Computed values

compound & space group & case & theory & remark & result \\
\hline
tetragonal Ru2GaV & P4/mmm & - & r2SCAN & - & volume 13.4 Å³/atom \\
orthorhombic Al2InP2Sb & Imm2 & - & N12 & - & volume 24.0 Å³/atom \\
orthorhombic SnPd & Pnma & - & HSE06 & - & lowest optical phonon at the zone centre (negative if imaginary) 62.68 cm⁻¹ \\
orthorhombic GaScO3 & Pcca & - & HSE06 & - & theoretical band gap 5.38 eV \\
cubic GaCo2Hf & Fm-3m & - & LDA (VWN) & - & density of states within about 0.2 eV of the Fermi level 0.635 states/eV per atom; mean Fermi velocity 2.971 10⁵ m/s; spin polarisation near the Fermi level 26.33 %; largest spin moment on one atom 0.455 μB \\
cubic Al7Co & Fm-3m & - & PET-OMat-S (machine-learned potential) & - & formation energy -0.06 eV/atom \\
trigonal SnInSb & P3m1 & - & rev-vdW-DF2 & - & elastic Debye temperature 183.7 K \\
rhombohedral AlAgRu4Mo2 & R-3m & -3.6% uniaxial strain along [0001] & HSE06 & - & theoretical band gap 0.00 eV \\
cubic CoCa4 & Pm-3m & - & HISS & - & density of states within about 0.2 eV of the Fermi level 0.605 states/eV per atom; shear modulus (Hill average) 15.85 GPa; Young's modulus (Hill average) 39.65 GPa; elastic constant C11 49.76 GPa; elastic constant C12 14.98 GPa; elastic constant C44 14.89 GPa \\
trigonal BeBaPH & P3m1 & - & r2SCAN & - & lattice constant a 4.021 Å; lattice constant c 4.977 Å; density 4.250 g/cm³; mean distance to the nearest neighbour 1.926 Å; mean distance from P to its 3 nearest neighbours 2.353 Å \\
trigonal In2B4P3Sb3 & P3m1 & - & HSE06 & - & theoretical smallest direct gap 0.329 eV; hole mass (harmonic mean over directions) 0.263 m_e \\
CsErS2 & R-3m & - & r2SCAN & - & largest spin moment on one atom 2.911 μB \\
orthorhombic PdIrGeSi & Pmn2_1 & - & r2SCAN & - & volume 15.1 Å³/atom \\
tetragonal calcium tungsten oxide (CaWO4) & I4_1/a & -0.75% biaxial strain in the (001) plane & RS-DDH & - & theoretical band gap 6.67 eV \\
orthorhombic Sc2SiGe & Amm2 & - & PBEsol+SOC & - & theoretical band gap 0.00 eV \\
orthorhombic Ba4SSe3 & Cmmm & +1.2% biaxial strain in the (100) plane & PBEsol & without LO-TO splitting & highest zone-center phonon frequency 172 cm-1 \\